Ta₅WC₆ (C2/m) | DFT (PBEsol) | formation energy per atom: -0.54 eV atom⁻¹
Cd₃Zn₂TeSe₄ (Cm) | r²SCAN+D3(BJ)-ATM | formation energy per atom: -0.71 eV atom⁻¹
Pd₄Pt₄Zn₃ (Cm) | PET-OMAD-S (machine-learned potential) | formation energy per atom: -0.33 eV atom⁻¹
HfZr₅In₆ (Immm) | r²SCAN+SOC (remark: doubtful: it includes the strain energy of another functional's geometry) | formation energy per atom: -0.41 eV atom⁻¹
TiV₆Mn₂ (C2/m) | DFT (r2SCAN) | formation energy per atom: -0.08 eV atom⁻¹
Sc3Ag2Ga4 (C2/m) | SevenNet-l3i5 (machine-learned potential) | formation energy per atom: -0.50 eV atom⁻¹
VSnS4 (C2/m) | DFT-LDA (remark: doubtful: it includes the strain energy of another functional's geometry) | formation energy per atom: -0.65 eV atom⁻¹
BiSbTe₃ (Pmn2₁) | r²SCAN+D4 (remark: doubtful: it includes the strain energy of another functional's geometry) | formation energy per atom: -0.16 eV atom⁻¹
In₃AlSb₄ (R3m) | SevenNet-l3i5 (machine-learned potential) | formation energy per atom: -0.12 eV atom⁻¹
TiIrGe (P6̄2m) | AM05 (remark: doubtful: it includes the strain energy of another functional's geometry) | formation energy per atom: -0.74 eV atom⁻¹
HfTa₄Sb₄ (I4/m) | PET-MAD-S 1.6 (machine-learned potential) | formation energy per atom: -0.21 eV atom⁻¹
Hf₂ZrNi₃PdAs₄ (Cm) | DFT (PBEsol) | formation energy per atom: -0.71 eV atom⁻¹